Computed values

| formula | symmetry | case | theory | remark | result |
|---|---|---|---|---|---|
| monoclinic HfO$_2$ | - | Zr$_{Hf}$-V$_{O}$, O site with Hf coordination number 4 and average bond distance 2.20 Å, supercell moment 1 μB for charge +1, 0 μB for charge 0, metastable atomic arrangement for charge +1 | HSE | - | generalised configuration coordinate offset ΔQ between the +1 and 0 charge states 2.77 amu^½ Å; peak atomic displacement for the +1/0 charge-state pair 0.10 Å |
| clean Ru(0001) surface | - | tetrakis(ethylmethylamido)hafnium adsorbed on a full inhibitor layer of butylphosphonic acid (bound by BuPO3H2 → PC4H10O3* + ½ H2; 5.7 per nm²), A = 1.57 nm² per cell | r²SCAN+rVV10 | not checked against measurements; the reference layer relaxed to a lower form | non-dissociative adsorption energy (negative if bound) -0.68 eV |
| decomposition of surface-bound Ta(CH$_3$O)$_4$ to surface-bound Ta(CH$_3$O)$_3$ and CH$_3$O on silicon-terminated TaSi$_2$(10$\bar{1}$2) | - | - | rev-vdW-DF2 | this method puts whole depositions too far uphill; the surface itself rearranges | reaction energy E$_{rxn}$, non-interacting separate adsorbates -0.20 eV |
| gas-phase reaction SiMe4 + NH3 → SiMe3(NH2) + CH4 | - | - | r²SCAN-D4//PBE0-D3(BJ) | not checked against measurements; the barrier from the reactants' complex may be much higher | apparent enthalpy barrier of the single step at 298 K, relative to infinitely separated reactants 207.3 kJ mol⁻¹ |
| ScOsB$_2$ | Pnma | structure optimized with r2SCAN, axes chosen so that c > a > b | LAK + Boltzmann transport with a constant mean free path | the same calculation in r2SCAN missed its lab check | low-field ordinary Hall constant at 295 K for a field applied along the a direction (positive if hole-like) -13.2 ×10⁻¹⁰ m³/C; initial slope dρ_H/dB of the ordinary Hall resistivity for B ∥ b at 295 K (negative if electron-like) 5.24 ×10⁻¹⁰ m³/C; ordinary weak-field Hall coefficient at 295 K with the field along the c axis (negative for electron-like carriers) 3.22 ×10⁻¹⁰ m³/C; direction-averaged ordinary low-field Hall coefficient R$_H$ at 295 K (negative for electrons) -1.58 ×10⁻¹⁰ m³/C |
| 4H-SiC | - | C$_{Si}$-H$_{i}$, 4H polytype, charge +1, Cs symmetry, local vibrational mode: the highest of 6, mainly a stretch of C-H | RPBE at r²SCAN's lattice | - | ω$_{harm}$ (96-site cell, 1 k-point) 2922 cm^-1 |
| am-InGaZnO$_4$ | - | O atom (of a hydroxyl; neighbours In at 2.23 Å (which has 5 O), In at 2.28 Å (6 O), In at 2.52 Å (6 O); H at 0.974 Å; 0.97 Å from the defect) at interstitial H (charge +1; as a hydroxyl; nearest metals In at 2.4 Å, In at 2.6 Å, Ga at 2.9 Å, In at 3.0 Å and Ga at 3.1 Å) | r²SCAN with half a core hole | such values missed their lab check; a learned potential made the glass | O K-edge absorption onset shift relative to the same atom without the defect 2.12 eV; change in oxygen K-edge X-ray absorption centroid energy from that of the same atom without the defect 1.16 eV |
| reaction FeOCl(g) → FeO(g) + Cl(g) | - | - | ωB97M-V//ωB97X-D3(BJ) | not checked against measurements; the double hybrid and the other functionals disagree; a ground state's spin is unsure | 0 K bond dissociation energy 3.95 eV |
| clean W-terminated WC(0001) surface with an adsorbed Co_6 cluster | - | no chemical reaction with the support | r²SCAN+rVV10 | this method missed its lab check; a larger cell may hold a lower, longer shape | energy of the heaped or upright form less the flat-lying form 1.18 eV |
| zinc-blende ZnS | F$\bar{4}$3m | migration of the Cl$_{S}$–V$_{S}$ pair, path: the lowest for long-range travel, charge +1 | r²SCAN | a rival form or path lies close; not checked against measurements | volume of migration, defined as +∂E$_m$/∂p 30.2 Å^3; minimum ∂E$_m$/∂ε$_{biax}$ over orientations, (001) plane, tensile strain positive -150 meV/%; dE_m/dε for in-plane biaxial strain, (001) plane (ε > 0 in tension, max. over orientations) -73 meV/%; min. dE_m/dε over orientations (uniaxial stress ∥ [110], tensile ε > 0) -132 meV/%; (∂E$_m$/∂ε)_max over orientations, uniaxial stress along [110], tension positive -23 meV/% |
| the aqueous reaction HF + SiF3(OSiH3) → SiF4 + SiH3(OH) | - | undissociated molecules at 1 mol/L in pure water, no explicit solvent | ωB97M-V/C-PCM//B3LYP-D4 | checked against only a few measurements | Gibbs free energy change for the reaction at 25 °C -7.1 kJ mol⁻¹ |
| Y on Hf's site in a stack of monoclinic HfO2(010) between TiN(001) electrodes | - | 2.8 Å from the electrode's outer plane at interface 1, at a site bonded to 7 O, 9.4×10¹³ per cm² | r²SCAN | one site in one model | defect-to-electrode electron transfer (Bader charge analysis) -0.41; d$_{min}$ of the Y atom (bond to O) 2.1 Å; yttrium Bader charge 2.24 e |
| amorphous ternary oxide containing indium and zinc in a mole ratio of 1 to 5 | - | In atom (bonded to 6 O; 3.60 Å from the defect) at an O vacancy (charge +2; the missing O was bonded to 4 Zn; nearest metals Zn at 1.9 Å, Zn at 2.3 Å, Zn at 2.3 Å, Zn at 2.6 Å and Zn at 3.1 Å) | HSE06 on r²SCAN geometries | such values missed their lab check, which had only other elements; a learned potential made the glass | nuclear quadrupole interaction constant C_Q(¹¹⁵In) 112 MHz |
| Hf$_{0.5}$Zr$_{0.5}$O$_2$:(In,Ta) in the polar Pca2₁ phase, on 6.25% and 6.25% of cation sites respectively | - | stress-free boundary conditions, one quasirandom Hf$_{14}$Zr$_{14}$In$_2$Ta$_2$O$_{64}$ simulation cell, whole-cell polarization switching that swaps polar and spacer layers | r²SCAN+rVV10 | not checked against measurements; another path to the same state is lower | energy barrier to polarisation reversal, ΔE$_b$ 81.5 meV per formula unit |
| MgO | Fm-3m | Al on Mg's site, charge +1, no free-carrier scattering | r²SCAN + T-matrix and Boltzmann transport | this method missed its lab check on dopants that give free carriers; the defect's scattering is probably a little low | defect density required to reduce the lattice thermal conductivity by 10% at room temperature 1.5e+20 cm⁻³ |
| Σ5 (210)[001] STGB in fcc Au | - | - | GGA-PBEsol | the same calculation in r2SCAN missed its lab check | excess energy of the grain boundary per unit area 0.555 J/m2 |
| InP | - | O$_{i}$ center, zero net charge | GGA-PBEsol | rough, as an atom is too loosely held to be harmonic | bond-stretching force constant k between O and its nearest P neighbor 28.6 eV/Å²; bond-stretching force constant k between O and its nearest In neighbor 9.9 eV/Å²; bond-stretching force constant between oxygen and its 2nd closest indium atom 0.4 eV/Å²; bond-stretching force constant between oxygen and its 2nd closest phosphorus atom 1.0 eV/Å²; O–P stretching force constant for the 3rd nearest P atom 1.1 eV/Å² |
| [Hf(C$_2$H$_2$O$_3$)(OH)$_2$(H$_2$O)$_3$](aq) | - | pentagonal bipyramidal, singlet, ligand bound by 1 alcohol O and 1 carboxyl O; ligand, in any protonation state: glycolate | B3LYP-D4/C-PCM with no outer waters | - | bond length from Hf to the ligand's alcohol O 2.073 Å; distance from the Hf center to the coordinated carboxyl oxygen 2.190 Å; smallest Hf–O bond length to a hydroxido ligand 2.012 Å; longest Hf–O(hydroxide) bond length 2.060 Å; shortest bond distance between hafnium and an aqua ligand 2.312 Å; longest Hf–water bond distance 2.355 Å |
| W(110) clean surface | - | reaction aniline → NHPh* + H* (dissociative adsorption), A = 1.13 nm² per surface cell | r²SCAN+rVV10 | - | TS bond length of the H–N bond that is cleaved 1.38 Å; lower bound on the imaginary frequency of the transition state 1382 cm^-1 |
| pristine CoSi$_2$(111) terminated by a complete Si–Co–Si triple layer | - | O atom (bonded to H and C, and to Si of the surface) of intact adsorbed CF3COOH, adsorbate coverage of 0.91 per nm² | RPBE ΔSCF on r²SCAN+rVV10 geometries | its lab check passed, but had no case like this; at best metastable, as a reacted form is lower | E$_B$(O 1s) (E$_F$ = 0, calibrated to one experimental line) 533.56 eV |
| C$_2$H$_2$* → 2 CH* on Pt(111) | - | - | harmonic transition-state theory on RPBE//rev-vdW-DF2 | no saddle, as the path falls straight to the products | log10 of the rate constant of the forward reaction in s⁻¹ at 200 °C 3.1; log10 of the rate constant of the forward reaction in s⁻¹ at 300 °C 4.8; log10 of the rate constant of the forward reaction in s⁻¹ at 400 °C 6.0; log10 k$_b$ (s⁻¹ per site, unit coverages) at 300 °C -1.2; log10 of the reactive uptake coefficient per gas-surface collision at T = 300 °C 0.0 |
| gas-phase dissociative attachment (e + FeCl(CO) → CO + FeCl⁻) | - | - | r²SCAN-D4//ωB97X-D3(BJ) | not checked against measurements | thermodynamic threshold (T = 0 K) 0.46 eV |
| Si2H6 adsorbed on Ni/Si-terminated NiSi(111) | - | - | rev-vdW-DF2 | this method missed its lab check on binding energies; some starts fell apart, so it may be short-lived | free energy of adsorption with harmonic vibrational contributions at 200 °C and 10 Pa 0.76 eV; free energy of adsorption with harmonic vibrational contributions at 300 °C and 10 Pa 1.02 eV; free energy of adsorption with harmonic vibrational contributions at 400 °C and 10 Pa 1.27 eV |
| W at the Σ5 (210)[001] symmetric tilt grain boundary in fcc Rh | - | 1.24 solute atoms per nm² | RPBE | the same calculation in r2SCAN missed its lab check | energy change on moving the solute from its most stable bulk Rh site to the most stable segregation site (negative if bound) -0.06 eV |
| Si DB with Si_2O backbonding near the Al$_2$O$_3$/Si(001) interface | - | 0.6 Å into the Si from interface 1, the upper (001) face of Si against Al2O3, total charge 0, reaction: Si• + H2O → Si-OH + H | HSE | one path at one site in one model; the released atom ends up bonded, not free; an end point may not be fully relaxed; more than one step, with one saddle converged; not checked against measurements | saddle-point energy relative to the neutral dangling bond and H$_2$O at infinite separation 0.32 eV |
| the aqueous cleavage of the Ge-N bond of Ge(OH)3-NHGeH3 (a cluster model of germanium oxynitride) by HCl | - | 3 further explicit waters, etchant at 1 mol/L, its parts already together, associative path | PBE0-D3(BJ)/SMD//B3LYP-D4 | this method missed its lab check | free energy of the pre-reaction complex with respect to the isolated reactants at 25 °C -32.2 kJ mol⁻¹; first transition-state free energy referenced to the reactants at infinite separation (germanium–chlorine bond formation, 25 °C) -18.0 kJ mol⁻¹; ΔG(INT) vs. separated reactants (adduct, 25 °C) -27.5 kJ mol⁻¹; Gibbs free energy of TS2 (Ge–N bond cleavage) relative to the separated reactants at 25 °C 10.3 kJ mol⁻¹; relative Gibbs energy of the post-reaction complex (25 °C, separated reactants as zero) -33.4 kJ mol⁻¹ |
| HNMe2 adsorbed on Si(111), with one Cl on each top Si atom | - | coverage 0.87 × 10¹⁴ cm⁻², molecular state | RPBE-D3//r²SCAN+rVV10 | not checked against measurements | adsorption energy, defined as E(adsorbate/surface) − E(surface) − E(free adsorbate) -0.25 eV |
| pseudomorphic Os on Ni(111) | - | - | GGA-PBEsol | the same calculation in r2SCAN+rVV10 missed its lab check on wetting; the program warned about an electronic state | ΔE$_f$ (ML 3) per atom vs. unstrained bulk metal 1.27 eV; energy of the substrate-capped first monolayer relative to the uncapped overlayer, per film atom 0.04 eV |
| [Bi(H$_2$O)$_8$]3+ + HO$_2$- = [Bi(H$_2$O$_2$)(OH)(H$_2$O)$_4$]2+ + 3 H$_2$O (aqueous) | - | ligand, in any protonation state: peroxide | ωB97M-V/C-PCM//B3LYP-D4 with no outer waters | the same calculation in ωB97M-V/SMD missed its lab check | log₁₀ K$_{bind}$ (25 °C) 23.7 |
| amorphous InGaZnO_x (In/Ga/Zn molar ratio 1/3/6) | - | O atom (bonded to 2 Ga and 1 Zn; 2.98 Å from the defect) at an O vacancy (charge 0; the missing O was bonded to 1 In, 2 Ga and 1 Zn; nearest metals Ga at 1.6 Å, Ga at 1.7 Å, Zn at 1.8 Å, In at 2.8 Å and Ga at 3.2 Å) | r²SCAN | not checked against measurements; a learned potential made the glass; with the core hole its sign may differ | initial-state O 1s core-level shift (CLS) from the mean O binding energy in the defect-free film -0.09 eV; ΔE$_B$(O 1s, initial state) with respect to the same site in the defect-free cell -0.02 eV |
| W(110) (clean) vs. a-SiO$_2$ (4.1 OH nm⁻²) | - | initial uptake of tetrakis(dimethylamido)zirconium with no inhibitor, precursor pressure of 10 Pa | transition-state theory on rev-vdW-DF2//r²SCAN+rVV10 (no better than guessing on published processes) | this method missed its lab check on sticking probabilities; first steps on ideal surfaces, not a film's selectivity; one patch of a glass that a learned potential made; the slab has a lower form; this approach missed its lab check on selectivity; uptake on SiO2 may be too high; uptake on W(110) may be too high | log10 of the relative uptake rate on W(110) versus SiO$_2$ at 150 °C 0.0; log10 of the relative uptake rate on W(110) versus SiO$_2$ at 250 °C 0.0; log10 of the relative uptake rate on W(110) versus SiO$_2$ at 350 °C 0.0 |
| Na–Y pair (neutral atoms, isolated) | - | state: lowest found, energy reference: free atoms | scalar-relativistic LDA | not checked against measurements | interaction energy at a separation of 1.8 Å 4.281 eV; interaction energy at a separation of 2 Å 2.092 eV; interaction energy at a separation of 2.2 Å 0.951 eV; interaction energy at a separation of 2.4 Å 0.306 eV; interaction energy at a separation of 2.6 Å -0.052 eV; interaction energy at a separation of 2.8 Å -0.356 eV |